{"formula": "Co₂PtCu₄", "sg": "P1, no. 1", "xc": "optB88-vdW", "density of states within about 0.4 eV of the Fermi level [states/eV per atom]": 0.827, "spin polarisation near the Fermi level [%]": -60.16, "largest spin moment on one atom [μB]": 1.557}
{"formula": "fluorite plutonium(IV) oxide", "xc": "PBEsol+SOC", "remark": "doubtful", "density of states within about 0.4 eV of the Fermi level [states/eV per atom]": 1.041}